## Ta₄C₃N (#221)
r2SCAN results
surface energy of the lowest termination of the easiest face at the C-rich limit: 1.44 J/m²
work function of the lowest termination of the easiest face where C is richest: 3.43 eV